Simulation summary

- InGaZnO4 (amorphous, quench rate = 270 K/ps), Ga atom (bonded to 5 O; 3.58 Å from the defect) at an O vacancy holding two H (charge +2; as one H on metal and a hydroxyl; the missing O was bonded to 2 In and 2 Zn; nearest metals Zn at 1.7 Å, Zn at 1.9 Å, In at 2.9 Å, In at 3.4 Å and Ga at 3.5 Å): r2SCAN meta-GGA (remark: such values missed their lab check; a learned potential made the glass; includes a lasting rearrangement of the glass) ⁷¹Ga NMR quadrupolar coupling parameter C_Q 22.5 MHz, EFG asymmetry parameter η 0.67